Cs4SnS4 (P-43m), -0.75% uniaxial deformation along [110] | PBE | density 3.588 g/cm³ | mean distance to the nearest neighbour 2.928 Å | shortest distance from S to its first shell of neighbours 2.437 Å | longest distance from S to its first shell of neighbours 2.438 Å | mean transverse strain 0.244 %